Ta2F (C2/m)
functional: DFT (PBEsol)
remark: doubtful: it relaxed to a cell whose proportions differ from the given one's by over 8%
calculated band gap: 0.00 eV

IrPt2Ni5Si8 (Pm)
functional: DFT (PBEsol)
density of states within about 0.4 eV of the Fermi level: 0.263 states/eV per atom

2H-gallium(III) antimonide, +3.38% shear strain between [1-100] and [11-20]
functional: PBEsol+D3
lowest optical phonon at the zone centre (negative if imaginary): 33.38 cm⁻¹

B1 vanadium monocarbide
functional: DFT-LDA
density of states within about 0.2 eV of the Fermi level: 0.530 states/eV per atom
mean Fermi velocity: 4.887 10⁵ m/s

NaBiS2 (R-3m)
functional: revPBE
remark: doubtful
hole mass (harmonic mean over directions): 0.932 m_e

anatase HfO2 (I41/amd), at 9 GPa
functional: r2SCAN meta-GGA
density: 8.796 g/cm³
mean distance to the nearest neighbour: 2.024 Å
shortest distance from Hf to another atom: 2.024 Å
measured: HfO2 (phase not stated) at ambient pressure: density 10.2 g/cm³

delafossite AgTaN2 (R-3m), +1% biaxial strain in the (11-20) plane, other dimensions held
functional: DFT (PBE)
hole mass (harmonic mean over directions): 0.339 m_e
energy relative to the unstrained cell: 3.545 meV/atom
mean in-plane stress, positive in tension: 4.253 GPa

Cd3Zn5S8 (P3m1), +3% uniaxial strain along [1-100], other dimensions held
functional: SevenNet-l3i5 (machine-learned potential)
energy relative to the unstrained cell: 5.361 meV/atom
uniaxial stress, positive in tension: 2.509 GPa

Ga3ScO6 (R3)
functional: SevenNet-l3i5 (machine-learned potential)
elastic constant C44: 64.83 GPa
Poisson's ratio (Hill average): 0.323
longitudinal speed of sound in a polycrystal: 7.129 km/s
transverse speed of sound in a polycrystal: 3.647 km/s
elastic Debye temperature: 554.8 K

Sc3InAlN5 (R3m)
functional: DFT-LDA
hole mass (harmonic mean over directions): 0.594 m_e

antiperovskite La3InN, +2.4% biaxial strain in the (001) plane, other dimensions held
functional: MS2
density of states within about 0.2 eV of the Fermi level: 0.489 states/eV per atom

LiMn2O3 (C2/c)
functional: DFT (PBE)
remark: not the ground state
calculated band gap: 0.00 eV

trigonal Se (P3121)
functional: MS2
lowest optical phonon at the zone centre (negative if imaginary): 92.29 cm⁻¹

Ti2WN3 (P-3m1)
functional: DFT (PBEsol)
density of states within about 0.2 eV of the Fermi level: 0.466 states/eV per atom

antifluorite Be2Si, +1% biaxial strain in the (001) plane
functional: r2SCAN meta-GGA
density of states within about 0.2 eV of the Fermi level: 0.119 states/eV per atom
energy relative to the unstrained cell: 0.973 meV/atom
mean in-plane stress, positive in tension: 1.380 GPa

YScAlN3 (Cm), +3% uniaxial strain along [010], other dimensions held
functional: HSE06 hybrid DFT
calculated smallest direct gap: 2.072 eV

HfTaNb2N4 (R-3m)
functional: MACE-MPA-0 (machine-learned potential)
volume: 11.2 Å³ per atom

Pt2GaAl2 (P3m1)
functional: PET-OMat-S (machine-learned potential)
bulk modulus: 145 GPa

Mo4S4Se3Te (P3m1)
functional: DFT-LDA
remark: doubtful: it includes the strain energy of another functional's geometry
energy of formation: -0.84 eV per atom

RbKMg2F6 (Fm-3m)
functional: MACE-MPA-0+D3(BJ) (machine-learned potential)
volume: 13.3 Å³ per atom

HfTiSn2O8 (I-42m)
functional: DFT (PBE)
mean electron mass: 0.47 electron masses

HgSiNBi (P3m1)
functional: MACE-MPA-0 (machine-learned potential)
lowest optical phonon at the zone centre (negative if imaginary): 26.10 cm⁻¹

Ga5P2As2Sb (Cm), +2% biaxial strain in the (001) plane, other dimensions held
functional: DFT (PBEsol)
mean distance to the nearest neighbour: 2.432 Å
shortest distance from P to its first shell of neighbours: 2.374 Å
longest distance from P to its first shell of neighbours: 2.432 Å

Ni3Cu3Sn2 (Pmm2), -0.5% biaxial strain in the (001) plane
functional: MACE-MPA-0 (machine-learned potential)
energy relative to the unstrained cell: 0.408 meV/atom
mean in-plane stress, positive in tension: -0.967 GPa